LDA run on tetragonal CrTaC2 (P4/mmm) finished: near-Fermi-level density of states (DOS, window half-width ≈ 0.2 eV) = 0.796 states/eV per atom, mean magnitude of the group velocity on the Fermi surface = 2.769 10⁵ m/s, spin polarization around the Fermi energy = 44.21 %, maximum site-projected spin moment = 1.470 Bohr magnetons